TiIrSn (space group Cm) was studied in DFT (r2SCAN), where its Sn 5p electron count per atom (filled states) equals 3.0 and its normalized first moment of the occupied Sn 5p projected density of states about the VBM equals -3.41 eV.

RhPd2 (space group Immm) was studied in DFT (r2SCAN), where its J_s equals 0.62 T and its Fermi-level spin polarization equals -59 %.

Within hybrid DFT (HSE06), monoclinic Mg2NiBr6 (space group C2/m, no. 12) is found to have a calculated smallest direct band-gap energy E_g,dir of 3.71 eV.

Within r2SCAN+rVV10 shifted to the HSE06 gap, Cd4MnTe4Se (space group I-4) is found to have a refractive index at 589 nm (E ⊥ c) of 2.98 and a n_c(589 nm) of 3.00.